Within r²SCAN, Sr3RhO5 (Pmc2_1) (remark: the magnetic order is undecided) is found to have a magnetization M of 0.3 μB per atom.
Ti7V17O56 (P-1) was studied in r2SCAN+U, where its volume equals 15 Å^3/atom.
Within r2SCAN+U, Sr3CaFe2Re2O11 (P4/mmm) is found to have a theoretical band gap of 0.0 eV.
Within r2SCAN+rVV10, Zn2PdIrS5 (Pm) is found to have an enthalpy of formation of -0.6 eV per atom.
GaMo3N5 (Cm) was studied in r²SCAN (remark: the magnetic order is undecided), where its maximum local magnetic moment equals 0.33 Bohr magnetons, its net magnetization equals 0.06 T, its magnitude of the spin polarisation P at the Fermi energy equals 78 % and its energy of the lowest non-ferromagnetic order relative to the ferromagnetic state equals 3 meV per magnetic atom.
Ga2Sn2O3 (P-3) was studied in r2SCAN+rVV10 (remark: the magnetic order is undecided), where its magnetization M equals 0.0 μB per atom.
Within r²SCAN, MgInSiN3 (P2_1) is found to have a volume of 12 Å^3/atom.
Co3Ru (P6_3/mmc) was studied in r²SCAN, where its ρ equals 9.92 g cm⁻³, its formation energy ΔE_cp relative to the most competing phases equals 173 meV per atom, its cohesion energy equals 4.95 eV per atom and its electronic DOS g(E_F) equals 1.08 per eV per atom.